Calculated properties

Task: estimate the DFT (PBEsol) result for MgSnPAs (I212121).
Answer: K$_0$ 55 GPa

Task: estimate the DFT (r2SCAN) result for B$_4$As$_3$P (P$\bar{4}$3m).
Answer: K$_0$ 149 GPa

Task: estimate the MACE-MPA-0 (machine-learned potential) result for ZrSc$_3$Mo$_6$Cr$_2$ (R3m).
Answer: K$_0$ 145 GPa

Task: estimate the DFT (PBEsol) result for CdAs2 (I4122) (at 3 GPa).
Answer: K$_0$ 60 GPa

Q: What does DFT (PBEsol) give for Mg$_2$AuGaSe$_4$ (I$\bar{4}$2m)?
A: The K$_0$ is 56 GPa.

Task: estimate the DFT (PBEsol) result for Ta$_2$W$_3$C$_2$N$_3$ (P3m1).
Answer: K$_0$ 382 GPa

Task: estimate the DFT (PBEsol) result for ZrVAl$_2$ (P4/mmm).
Answer: K$_0$ 127 GPa

Task: estimate the DFT (PBEsol) result for B$_7$As$_2$Sb$_5$ (R3m).
Answer: K$_0$ 112 GPa

Q: What does hybrid DFT (HSE06) give for ZnVO3 (Cmcm)?
A: The K$_0$ is 132 GPa.

Q: What does DFT (LDA) give for CsPbSb (R3m)?
A: The K$_0$ is 24 GPa.

Q: What does PET-MAD-S 1.6 (machine-learned potential) give for Ga$_2$Al$_4$N$_3$P$_3$ (Cm)?
A: The K$_0$ is 125 GPa.

Task: estimate the hybrid DFT (HSE06) result for SrInF$_6$ (Fm$\bar{3}$m).
Answer: K$_0$ 25 GPa